Computed values

SrAl2O4 (Ama2, no. 40) | SevenNet-l3i5+D3(BJ) (machine-learned potential) | ΔH_f: -3.11 eV/atom [experiment: SrAl2O4 (P21): formation enthalpy -554.98 kcal/mol, or -3.438 eV/atom (298 K)]